DFT results

Formula  System  Theory  net unpaired spin on all carbon atoms combined [electrons]  net unpaired spin on all hafnium atoms combined [electrons]  net unpaired spin on all lanthanum atoms combined [electrons]  net unpaired spin on all oxygen atoms combined [electrons]
baddeleyite-type hafnium dioxide  C$_\text{O}$-La$_\text{Hf}$, charge state 0, total spin 1/2, O site with CN = 4 (avg. O–Hf 2.20 Å), point group ≈ C1  PBEsol on HSE06 geometries  0.54  0.09  0.03  0.34